Calculated properties

double perovskite NiMnSc2O6 | r2SCAN+DMFT at 600 K with no U on the anions, paramagnetic, at long wavelengths | n(ω→0) from DMFT: 2.31